TaNbAu2 (space group P4/mmm), on the lattice of TaNbPd2 by GGA-PBEsol => ρ$_{ph}$(300 K) in the ab plane 9.927 μΩ-cm, c-axis electron-phonon resistivity at 300 K 17.86 μΩ-cm, λ$_{ep}$ 0.553, 300 K electron mean free path 7.093 nm
tetragonal palladium zinc selenide (Pd$_5$ZnSe) (space group P4/mmm) by GGA-PBEsol => atomic volume 15 Å3/atom
hexagonal Hf-Zn-Ni-Al compound HfZnNiAl (space group P6$_3$mc) by GGA-PBEsol => bulk modulus 143 GPa
tetragonal scandium hafnium oxide (ScHfO) (space group P4/nmm) by HSE => theoretical energy gap 0.0 eV